Calculated properties

Calculations on the point defect Auᵢ in zinc blende InP (space group F4̄3m, no. 216) (net charge +1 e) with DFT (r2SCAN) yield an on-site force constant of Au (softest direction) of 1.7 eV/Å², an on-site force constant of Au (intermediate direction) of 5.6 eV/Å² and an on-site force constant of Au (stiffest direction) of 5.6 eV/Å².